According to RPBE//r2SCAN+rVV10, the etch step (*N)2(*NH)SiF + ClF3(g) → (*N)2SiF2 + *NH(ClF2) (ClF3 breaking the Si-N back bond (to *NH)) on β-Si3N4(0001) with 6.0 NH2 and 6.0 NH per nm² (1.50 nm² cell) (remark: not checked against measurements) has an energy change from the separated reactants to the product of 3.44 eV.

According to r2SCAN+rVV10//rev-vdW-DF2, the conversion of surface-bound N(CH<sub>3</sub>)<sub>2</sub> and H<sub>2</sub>O into surface-bound HN(CH<sub>3</sub>)<sub>2</sub> and OH on Mo(321) (remark: not checked against measurements) has a ΔE of reaction with adsorbates at infinite separation of -0.57 eV.